Calculated properties

formula, symmetry, method, remark, result
Pt3 Sc2 Sr1, P4/mmm, DFT (r2SCAN), "metallic, and in good metals electrons carry most of the heat", bulk over shear modulus 2.80; longitudinal sound speed 3.79 km/s; transverse sound speed 1.87 km/s; mean sound speed 2.10 km/s; Debye temperature 231 K; minimum lattice thermal conductivity 0.57 W/(m K)
aluminum orthotantalate, C2/m, DFT (r2SCAN), -, hole mass (along b) 2.9 m_e; hole mass (at 16° from the normal to the ab plane) 3.0 m_e; hole mass (at 16° from a) 7.3 m_e
Na1 O4 Os1 Rb1, I-4, DFT (r2SCAN), -, cohesive energy with spin-orbit coupling 4.45 eV/atom
Au1 Ba2 Br1 O2, R-3m, r2SCAN+rVV10, -, volume 26.6 Å³ per atom